Calculated properties

formula	case	theory	remark	result
silicon-rich hydrogenated amorphous silicon nitride (SiN:H) with 13% H (modelled as Si52N56H16)	reaction Si-N + HF → Si-F + H-N of one molecule with one Si-N bond, at one 1.75 Å bond picked for a low transition state, with the attacked Si bonded to 3 N and 1 Si, and the leaving N to 3 Si at angles of 113° and 116° to the bond, in the product	r2SCAN+rVV10	the glass is a bond-switching model; the attacked bond doesn't fully break	distance between the attacked Si and the leaving N 1.89 angstrom; d(Si–F) between the attacked atom and the F from the molecule 1.76 angstrom; F–H distance (F from the molecule, H the transferred atom) 2.05 angstrom; interatomic distance between the departing N and the migrating H 1.02 angstrom
2×1 reconstruction of the clean Si(001) surface	reaction AsH3(g) → AsH2* + H* (dissociative adsorption; AsH2 goes to the Ga atom and H to the Si atom) at the two atoms of one dimer (bare Si and bare Ga), surface cell area 2.36 nm²	transition-state theory on RPBE//r2SCAN+rVV10	r2SCAN+rVV10 missed its lab check on barriers; a lower path may exist	decadic logarithm of the rate per available site in 1/s, from the gas phase over the barrier, at 1 Torr and 400 °C -0.4; decadic logarithm of the rate per available site in 1/s, from the gas phase over the barrier, at 1 Torr and 600 °C 0.5; decadic logarithm of the rate per available site in 1/s, from the gas phase over the barrier, at 1 Torr and 800 °C 1.1; decadic logarithm of the rate per available site in 1/s, from the gas phase over the barrier, at 1 Torr and 1000 °C 1.5